Calculations on Co substituting for Al in aluminium nitride (charge 0, spin 2, about Cs symmetry, nucleus: Al with 4 N at 1.89 to 1.91 Å, 3.06 Å from the atom with the most spin) with PBEsol on HSE06 geometries (remark: not a gapped ground state in this method; the isotropic part lacks core polarization) yield a ²⁷Al isotropic hyperfine coupling constant of 3.07 MHz and a ²⁷Al dipolar hyperfine coupling b (A∥ = a_iso + 2b) of 0.85 MHz.
With r2SCAN on HSE06 geometries, we obtain for Ca substituting for Al in α-aluminum(III) oxide (charge 0, spin 1/2, about C1 symmetry, nucleus: Al with 6 O at 1.80 to 2.03 Å, 1.96 Å from the atom with the most spin) (remark: the isotropic part lacks core polarization) a ²⁷Al isotropic hyperfine coupling constant of -12.4 MHz and a ²⁷Al dipolar hyperfine coupling b (A∥ = a_iso + 2b) of -0.53 MHz.